Simulation summary

amorphous InGaZnO4 with 6.9 OH per nm², surface In atom (bonded to 5 O, and to Cl of the adsorbate; 1.2 Å below the adsorbate-free surface's top heavy atom) beside intact adsorbed TaCl5, coverage 0.86 per nm² by r²SCAN ΔSCF on r²SCAN+rVV10 geometries (remark: its lab check passed, but had no case like this; one small patch, and a learned potential made the glass; the surface is metastable, as it has a lower form; at best metastable, as a reacted form is lower; a bond of the surface opens) → indium 3d5/2 core-electron binding energy shift (ΔCEBE) from the same level in the substrate 0.46 eV, In 3d5/2 core-level shift excluding final-state screening, relative to the same line of the substrate 0.33 eV, final-state (screening) contribution to the In 3d5/2 binding energy shift from the substrate line 0.13 eV